hydroxylated monoclinic ZrO₂(1̄11) facet bearing 4.5 bridging OH groups per square nanometer, reaction [C6H5N]H* + Hf(NMe2)4 → [C6H5N]Hf(NMe2)3* + HNMe2 (Hf(NMe2)4 = tetrakis(dimethylamido)hafnium) at a full inhibitor layer of aniline (bound by aniline + OH* → C6H6N* + H2O; 2.3 per nm²), less one molecule per cell,, A = 1.33 nm² per cell; HSE06-D3(BJ)//r2SCAN+rVV10 (remark: not checked against measurements; the top may be a constrained point on the way into the layer); saddle-point energy relative to the isolated reactants: -1.13 eV
Lu5NiPb3 (P63/mcm), r2SCAN structure; PBEsol + Boltzmann transport with a constant mean free path (remark: the same calculation in r2SCAN missed its lab check); ordinary RH (B ∥ a, B → 0, 295 K): -6.17 ×10⁻¹⁰ m³/C; ordinary weak-field Hall coefficient at 295 K with the field along the c axis (negative for electron-like carriers): -3.23 ×10⁻¹⁰ m³/C; ordinary ⟨RH⟩ (295 K, B → 0, orientation average): -5.19 ×10⁻¹⁰ m³/C
amorphous In-Ga-Zn-O (In:Ga:Zn = 2:1:1), O atom (bonded to 2 Ga and 2 Zn at 1.85 to 2.12 Å), melt-quench model no. 7, without defects; LAK on r2SCAN geometries (remark: such values missed their lab check; a learned potential made the glass); C_Q (e²qQ/h) of ¹⁷O: -3.07 MHz
monoclinic HfO2 (P21/c), interstitial Cu, net spin 1 μB at charge +2 and 0 μB at charge +1; DD-r2SCAN; mass-weighted lattice relaxation ΔQ between the +2 and +1 charge states: 8.68 amu^½ Å; largest atom displacement on changing charge state, +2/+1: 0.95 Å
one CO2 molecule on free-standing monolayer h-BN with a triangular nine-atom hole (six B and three N) whose 9 rim atoms each carry one H; r2SCAN+rVV10 (remark: r2SCAN+rVV10 missed its lab check on the few such cases measured; only a gas that has settled in a well meets a barrier); potential energy at the permeation saddle point relative to infinite gas–sheet separation: -0.10 eV
Cl substituting for Si at the Σ5 (310)[001] symmetric tilt grain boundary in fluorite CoSi2, 1.12 solute atoms per nm²; r2SCAN + Landauer transport (remark: this method missed its lab check on pure metals' clean boundaries; a lower structure may exist; may not be converged); RA_doped − RA_clean: 0.42 fΩ m²; resistance–area product (RA): 2.77 fΩ m²; R̄: 68.8 %; specific Landauer conductance (per unit area): 0.2482 ×10¹⁵ S/m²
Pca2₁ Hf₀.₅Zr₀.₅O₂ with 3.12% Mg on cation sites, compensated by vacancies on 1.56% of O sites, (111) film with εxx = εyy = +3% in the film plane, one Zr₁₆Hf₁₅MgO₆₃ SQS supercell, homogeneous reversal via space group Pbcm, O atoms traversing the cation planes; DFT-PBEsol (remark: not checked against measurements); polarization reversal barrier: 158.4 meV per formula unit; energy of the switched state relative to the initial state, with the dopant sites unchanged: -4.2 meV per formula unit; Ps along c (ΔP/2): 73.2 μC cm⁻²
crystalline germanium (Fd-3m) with 6.8×10²⁰ cm⁻³ of silicon impurities occupying 1.56% of the lattice sites, neutral dopants arranged periodically, fixed undoped r2SCAN cell, without spin-orbit interaction, Ec evaluated at L; DFT-r2SCAN (remark: not checked against measurements); Γ-valley energy relative to the conduction band minimum in the undoped host: -0.062 eV; Δ(EΓ − Ec) of the Γ conduction valley on doping: 0.020 eV; Ec(0.81 ΓX) − E_CBM in the undoped host: 0.346 eV; doping-induced shift of the conduction band valley at 0.81 of the way from Γ to X relative to the band edge: -0.013 eV
ZnInGaO₄ (R3m, No. 160), O vacancy, ordered structure, O site coordinated by 1 Ga and 3 Zn, +2 charge state, electron-phonon scattering neglected, directionally averaged; r2SCAN + T-matrix and Boltzmann transport (remark: this method missed its lab check on dopants that give free carriers; the defect's scattering is probably a little low; the real, disordered material conducts heat much less well; a lower structure may have been missed; this charge state may not be the stable one); lattice thermal conductivity at 300 K for a defect concentration of 1 × 10¹⁷ cm⁻³: 24.7 W/(m·K); κL at 300 K with 1 × 10¹⁸ defects/cm³: 24.6 W/(m·K); lattice heat conductivity for 1 × 10¹⁹ defects per cubic centimeter at 300 K: 23.5 W/(m·K); phononic thermal conductivity at 300 K with 1 × 10²⁰ defects per cubic centimeter: 18.4 W/(m·K); phonon thermal conductivity at 300 K and a defect density of 1 × 10²¹ cm⁻³: 9.96 W/(m·K)
gas-phase dissociative ionization e⁻ + Zn(OtBu)2 → Zn(OtBu) + OtBu⁺ (rearranged) + 2 e⁻; r2SCAN-D4//ωB97X-D3(BJ) (remark: not checked against measurements); reaction threshold energy from thermochemistry at 0 K: 9.46 eV
a single Cu adatom on W(110) with Ru in a quarter of its top layer; DFT-PBEsol (remark: not checked against measurements; the added element's arrangement is assumed); adatom migration barrier for hopping in the most favourable direction: 0.372 eV
rutile GeO2 (P42/mnm), interstitial B; DFT-HSE06 (remark: a lower state may be missing; the host's gap may be too narrow; this method missed its lab check); (3+/+) CTL above the VBM: 3.33 eV; (3+/+) CTL below the CBM: 0.48 eV